Calculated properties

the reaction Al(Me-amd)(C2H5)2* → Al(Me-amd)(C2H5)* + C2H5* on Al/Ru-terminated RuAl(110), Me-amd: N,N'-dimethylacetamidinate by harmonic transition-state theory on RPBE//rev-vdW-DF2 → log10 of the backward rate constant in s⁻¹ (300 °C, per site at unit coverages) 1.7, log10 of the reaction probability per collision from the gas (300 °C) -14.2
aqueous cleavage of the Si-Si bond of SiH(OSiH3)2-SiH3 (a cluster model of silicon's native oxide) by HF with H3O⁺, direct mechanism without adduct formation, not the lowest-energy route found, 3 extra explicit waters, 1 mol L⁻¹ pre-associated etchant by ωB97M-V/C-PCM//B3LYP-D4 (remark: this method missed its lab check) → Gibbs energy barrier at 25 °C (largest rise from the reactants or any minimum reached first) 155.6 kJ/mol
c-C(CF₃)CHC(CF₃)OSiO/Ir(111) by RPBE//rev-vdW-DF2 (remark: the same calculation in rev-vdW-DF2 missed its lab check) → formation energy (against HF(g), CH4(g), H2O(g), SiH4(g) and H2(g)) 9.96 eV
amorphous In-Ga oxide (In:Ga = 2:1), Ga atom (bonded to 4 O; 3.18 Å from the defect) at interstitial H (charge -1; as H on metal; nearest metals In at 1.9 Å, In at 2.0 Å, In at 2.3 Å, Ga at 3.2 Å and In at 3.3 Å) by HSE06 on r²SCAN geometries (remark: such values missed their lab check; a learned potential made the glass; usually not the lowest form at this charge) → quadrupole coupling C_Q of ⁷¹Ga 13.2 MHz
Ga₂O₃ (amorphous), Ga atom (bonded to 4 O at 1.84 to 1.90 Å), defect-free, melt-quenched sample 5 by r²SCAN (remark: such values missed their lab check; a learned potential made the glass) → quadrupole coupling C_Q of ⁷¹Ga -21.2 MHz, field-gradient asymmetry η 0.24
SiC (silicon carbide) (space group F4̄3m), Cu substituting for Si at the Si core of a 90° Shockley partial, Burgers vector 1/6⟨112⟩, line along ⟨110⟩, glide plane (111), core structure: glide set, with the double-period reconstruction, one defect per 12.3 Å of line by HSE06 on r²SCAN geometries (remark: the same calculation in r2SCAN missed its lab check in Si) → binding energy to the dislocation (positive if they attract, charge 0) 2.92 eV, binding energy to the dislocation (positive if they attract, charge +1) 3.70 eV, binding energy to the dislocation (positive if they attract, charge -1) 2.64 eV
wurtzite ZnO(101̄0) slab with 6.0 hydrogen atoms adsorbed per square nanometer of its initially bare face, in-plane supercell area: 1.34 nm2 by r²SCAN+rVV10 → highest occupied level of the slab's upper half (relative to vacuum) -6.65 eV, lowest unoccupied level of the slab's upper half (relative to vacuum) -4.96 eV
hydroxylated monoclinic HfO2(-111), with 2.3 terminal OH and 2.3 bridging OH per nm², after 3.1 exchanges per nm² of OH for Cl, one impact of a neutral 25 eV Ar atom, incident along the normal, aimed at a point 0.1 Å from the highest Hf atom, on a line that passes 1.87 Å from O at the top and 0.10 Å from Hf 1.0 Å below the top, slab at 0 K, at the moment of the greatest force on the projectile by r²SCAN+rVV10 on r²SCAN geometries (remark: not checked against measurements; one trajectory, not a mean) → potential energy (relative to the slab at rest and the projectile far away) 19.75 eV
interstitial O in amorphous In-Ga oxide (In:Ga = 3:1), at a site where it rests at charge 0 as a peroxide ion, with O bonded to Ga at 2.07 Å, In at 2.25 Å, In at 2.61 Å, and O bonded to In at 2.05 Å, In at 2.19 Å by r²SCAN (remark: a learned potential made the glass; not checked against measurements, and a related check on crystals missed; one site in one model; includes a lasting rearrangement of the glass) → transition level above valence band (0/-2) 0.74 eV
bare Ge(100), with buckled dimers (p(2×2)), surface Ge atom (bonded to 3 Ge, and to N of the adsorbate; 0.6 Å below the adsorbate-free surface's top heavy atom) beside the adsorbed product of the step Ta(NMe2)5 → Ta(NMe2)4* + NMe2*, coverage 0.78 per nm² by r²SCAN on r²SCAN+rVV10 geometries (remark: the product may have lower forms) → Bader charge of Ge (ground state) 0.17 e, Bader charge of Ge (with the core hole, counting its charge) -0.03 e
first transition state for oxidising the Si-Ge bond of the cluster Si(GeH₃)(OH)₂-GeH₃ (modelling SiGe) with HO₂⁻ in water, 4 further explicit waters, etchant at 1 mol/L, multistep oxidation; at this point: Si-O forms by B3LYP-D4/C-PCM → Si-Ge distance (bond to the leaving group) 2.388 Å, magnitude of the imaginary frequency 93 cm-1, Si-O distance (forming bond) 2.406 Å, angle between the forming bond and the bond to the leaving group 77 degrees
amorphous InZnO_x (In/Zn = 2/1), O atom (bonded to 2 In and 2 Zn; 3.02 Å from the defect) at an O vacancy holding one H (charge +1; as H on metal; the missing O was bonded to 3 In; nearest metals In at 1.7 Å, In at 2.0 Å, In at 3.3 Å, Zn at 3.5 Å and In at 3.6 Å) by HSE06 on r²SCAN geometries (remark: such values missed their lab check; a learned potential made the glass; includes a lasting rearrangement of the glass) → quadrupole coupling C_Q of ¹⁷O 2.75 MHz
amorphous GaZnO_x (Ga/Zn = 2/1), O atom (of a hydroxyl; neighbours Ga at 1.86 Å (which has 4 O), Zn at 1.93 Å (4 O); H at 1.001 Å; 1.0 Å from the defect) at interstitial H (charge +1; as a hydroxyl; nearest metals Zn at 2.3 Å, Ga at 2.4 Å, Zn at 2.6 Å, Zn at 2.8 Å and Ga at 3.1 Å) by r²SCAN with a full core hole (remark: such values missed their lab check; a learned potential made the glass) → shift of the onset of the O K-edge absorption (relative to the same atom without the defect) 1.52 eV, shift of the centroid of the O K-edge absorption (relative to the same atom without the defect) 1.18 eV
the aqueous cleavage of the Si-O bond of SiF3-OSi(OH)3 (a cluster model of SiO2) by HF2⁻, 4 further explicit waters, etchant at 1 mol/L, associative path by PBE0-D3(BJ)/SMD//B3LYP-D4 (remark: this method missed its lab check) → Gibbs energy of the reactant complex relative to the separated reactants (25 °C) 2.2 kJ/mol, Gibbs energy of the first intermediate relative to the separated reactants (adduct, 25 °C) -35.5 kJ/mol, Gibbs energy of the second transition state relative to the separated reactants (Si-F forms and H transfer, 25 °C) -7.5 kJ/mol, Gibbs energy of the second intermediate relative to the separated reactants (adduct, 25 °C) -26.9 kJ/mol, Gibbs energy of the third intermediate relative to the separated reactants (adduct, 25 °C) -40.8 kJ/mol, Gibbs energy of the fourth transition state relative to the separated reactants (Si-O breaks, 25 °C) -23.0 kJ/mol
unmodified aluminum (111), ordered monolayer of the alcohol C18H38O (R-OH → RO* + ½ H2, R = octadecyl), 3.63 × 10¹⁴ molecules/cm², 1 per cell by BEEF-vdW on rev-vdW-DF2 geometries (remark: this kind of calculation missed its lab check; such changes were mostly too negative; a thicker slab binds a little more weakly) → change in work function on coating -1.41 eV
an extra La atom in amorphous La2Si2O7, charge +2, Fermi level at mid-gap, mean over cells' lowest sites by HSE06 on r²SCAN geometries (remark: not checked against measurements; a learned potential made the glass; charge or spin leaves the guest in some cells) → solution energy (against a free La atom) -6.85 eV
phosphosilicate glass (PSG) with P:Si = 1:8 (Si₃₂P₄O₇₄ model), reaction P=O + H2 → P(H)-OH of one molecule with one P=O bond, one site chosen for a low-lying TS, bond length 1.46 Å, attacked P neighbors: 4 O, double-bond O neighbors: 1 P by PBE0-D3(BJ) on r²SCAN+rVV10 geometries (remark: barely checked against measurements; the glass is a bond-switching model; other bonds change too; probably about 0.2 eV too low, to judge by coupled cluster on molecules; the highest of 2 saddles) → transition-state energy (relative to the free gas and the empty glass) 1.54 eV, activation barrier (from the molecule's lowest state beside the bond) 1.59 eV
formation of neutral [Fe(CH₂N₅)(OH)(H₂O)₄] and H⁺ from the [Fe(CH₂N₅)(H₂O)₅]⁺ cation in water, ligand, in any protonation state: 5-aminotetrazolate by ωB97M-V/C-PCM//B3LYP-D4 with no outer waters and a literature proton hydration energy (remark: the same calculation in ωB97M-V/SMD missed its lab check) → pKa at 25 °C 7.2
Zr(NMe2)4 adsorbed on bare β-Si3N4(0001), not dissociated, surface concentration 0.67E14 cm-2 by rev-vdW-DF2//r²SCAN+rVV10 (remark: not checked against measurements; partly dissociated, with a bond stretched by over 18%; the surface is metastable, as it has a lower form) → adsorption energy (negative if bound) -8.01 eV
gaseous RhCp2, name: bis(cyclopentadienyl)rhodium by G0W0@ωB97X-D3(BJ)//ωB97X-D3(BJ) (remark: not checked against measurements) → binding energy of occupied level 1 (counted from the highest, with levels of like energy grouped) 5.0 eV, binding energy of occupied level 2 (counted from the highest, with levels of like energy grouped) 7.8 eV, binding energy of occupied level 3 (counted from the highest, with levels of like energy grouped) 8.2 eV, binding energy of occupied level 4 (counted from the highest, with levels of like energy grouped) 8.5 eV, binding energy of occupied level 5 (counted from the highest, with levels of like energy grouped) 8.6 eV, binding energy of occupied level 6 (counted from the highest, with levels of like energy grouped) 8.9 eV
Si₀.₅Ge₀.₅(100) with OH at each dimer's Si site and H at its Ge site, arranged on alternate sides of the dimer row, band of the Si-O stretch of OH bonded to Si (mixed with the bend of OH bonded to Si; motion of the slab's own bonds; the higher in wavenumber of 2 such; 2 modes per cell) at the reacting site before the step O-H* + MoO2Cl2 → O-MoO2Cl* + HCl, slab model with a cell area of 1.2 nm² by r²SCAN+rVV10 (remark: one random arrangement of the alloy) → harmonic wavenumber (intensity-weighted mean) 886 cm-1
GaAs (F-43m) with F on 3.12% of the As sites (6.9×10²⁰ cm⁻³), periodic array of neutral dopants, at the undoped r2SCAN lattice, site symmetry mm2, no spin-orbit coupling by r²SCAN (remark: not checked against measurements) → calculated band gap of the undoped host 0.926 eV
P42/nmc tetragonal ZrO₂ containing 6.25% strontium and 12.5% tantalum on the metal sites, fully relaxed Zr₂₆Ta₄Sr₂O₆₄ supercell, one special quasi-random structure by GGA-PBEsol (remark: the same calculation in r2SCAN+rVV10 missed its lab check; the tetragonal cell is distorted, and is tetragonal only on average) → energy relative to the polar Pca21 phase 10.3 meV per formula unit
a-In–Ga–Zn–O with cation ratio In:Ga:Zn = 3:2:1, O atom (bonded to 1 In, 1 Ga and 1 Zn; 2.95 Å from the defect) at interstitial H (charge -1; as H on metal; nearest metals Zn at 1.6 Å, In at 1.9 Å, In at 2.8 Å, Ga at 3.1 Å and In at 3.4 Å) by HSE06 on r²SCAN geometries (remark: such values missed their lab check; a learned potential made the glass; usually not the lowest form at this charge; includes a lasting rearrangement of the glass) → quadrupole coupling C_Q of ¹⁷O 5.85 MHz
Ca-Si co-doped wurtzite GaN with 16.7% Ca and 16.7% Si on the cation sites, uniform switching path through layered-hexagonal, (0001) film, ε_biax = +2%, one quasirandom Ga₃₂Ca₈Si₈N₄₈ cell by LDA (remark: the same calculation in r2SCAN+rVV10 missed its lab check; real films switch at far lower fields) → intrinsic coercive field from the path's steepest slope (forward) 34.9 MV/cm, intrinsic coercive field from the path's steepest slope (backward) 35.9 MV/cm
third transition state in the aqueous cleavage of the Si-P bond of SiH2(OH)-PH2 (a cluster model of phosphorus-doped silicon) by OH⁻ with N(CH3)4⁺, 3 further explicit waters, etchant at 1 mol/L, its parts already together, associative path; at this point: H transfer by ωB97M-V/SMD//B3LYP-D4 → intrinsic atomic orbital charge on the central Si 1.35 e, intrinsic atomic orbital charge on the leaving P -0.44 e
TiSi₂(001) (Strukturbericht C54, clean surface), N atom (bonded to 2 H and C, and to Ti of the surface) of intact adsorbed MeNH2, θ = 0.64 nm⁻² by r²SCAN ΔSCF on r²SCAN+rVV10 geometries (remark: not checked against measurements; the thin slab distorts; the surface is metastable, as it has a lower form) → core-level N 1s binding-energy shift (relative to N bonded to 2 H and C in gaseous MeNH2, after adding the adsorbate-free surface's work function) -0.67 eV, initial-state part of the N 1s shift (relative to N bonded to 2 H and C in gaseous MeNH2, after adding the adsorbate-free surface's work function) 2.16 eV, final-state (screening) part of the N 1s shift (relative to N bonded to 2 H and C in gaseous MeNH2, after adding the adsorbate-free surface's work function) -2.83 eV
an antiparallel bilayer of Bi2Se3 in AbCaB CbAcB stacking, sites lettered from the bottom, anions in capitals by rev-vdW-DF2 (remark: not checked against measurements) → valence band maximum relative to the vacuum above -5.806 eV, conduction band minimum relative to the vacuum above -5.254 eV
a-Ta₂O₅ (4.7 OH/nm²), C atom (in C8H19N2Ta; bonded to 3 H and C; one of 5 alike) of the adsorbed product of the step O-H* + O-Ta(NtBu)(NEt2)2* → (O)2Ta(NtBu)(NEt2)* + HNEt2 (earlier: Ta(NtBu)(NEt2)3 binds at O-H and loses NEt2 as HNEt2), θ = 0.79 nm⁻² by HSE06 ΔSCF on r²SCAN+rVV10 geometries (remark: its lab check passed, but had no case like this; one small patch, and a learned potential made the glass; the surface is metastable, as it has a lower form; the product may have lower forms) → core-level C 1s binding energy (from the vacuum level of the adsorbate-free surface, calibrated to one measured line) 289.11 eV
HfO₂(1̄11) (monoclinic, fluorinated surface, 18.3 F/nm²), top Hf atom (originally bonded to 6 F; already out on the surface, 6.3 Å from its lattice site) carrying 2 HCOO (the surface has 2 F fewer), after surface restructuring, in a cell of 1.31 nm² by r²SCAN+rVV10 (remark: includes a rearrangement of the surface; the surface has many rebuilt forms, and lower ones may exist; the surface is metastable, as it has a lower form) → Bader charge of the Hf atom 2.86 e, total Bader charge of the ligands -1.30 e, outward displacement of the Hf atom -1.29 Å, length of the Hf atom's shortest bond to the surface 2.14 Å, number of the Hf atom's remaining bonds to the surface 4
amorphous In-Zn oxide (In:Zn = 1:3), Zn atom (bonded to 5 O; 2.69 Å from the defect) at interstitial H (charge -1; as H on metal; nearest metals Zn at 1.6 Å, In at 1.9 Å, Zn at 2.7 Å, Zn at 3.0 Å and Zn at 3.1 Å) by r²SCAN (remark: such values missed their lab check; a learned potential made the glass; usually not the lowest form at this charge) → quadrupole coupling C_Q of ⁶⁷Zn -16.8 MHz, field-gradient asymmetry η 0.36
A-lanthanum oxide, Y atom occupying a La lattice site paired with a Hf atom occupying a La lattice site (YLa–HfLa), charge 0, spin 1/2, about C1 symmetry, nucleus: La with 7 O at 2.37 to 3.11 Å, 3.62 Å from the atom with the most spin by HSE06 → net spin on the atom (in its Voronoi cell) 0.130 electrons, net s spin on the atom (in its PAW sphere) 0.002 electrons, net p spin on the atom (in its PAW sphere) 0.005 electrons, net d spin on the atom (in its PAW sphere) 0.050 electrons, net f spin on the atom (in its PAW sphere) 0.013 electrons